Calculated properties

compound	space group	theory	result
Li₂SrSiO₄	No. 152	Boltzmann equation in r2SCAN	proportion of κ_L due to wave-like phonon tunnelling at 300 K (Boltzmann equation, r2SCAN) 11.46 %; ratio of κ_L in the most conductive direction to that in the least conductive at 300 K (Boltzmann transport, r²SCAN) 1.01; lattice thermal conductivity along the least conductive direction at 300 K (BTE, r2SCAN) 3.85 W/m-K; average phonon linewidth-to-frequency ratio at 300 K from the Boltzmann transport equation with r2SCAN 1.94 %; average lattice thermal conductivity at 300 K from the Boltzmann transport equation with r2SCAN 3.88 W/m-K
Zr₂TcCo	No. 225	r2SCAN	shear elastic modulus 74 GPa; Young's modulus (Y) 192 GPa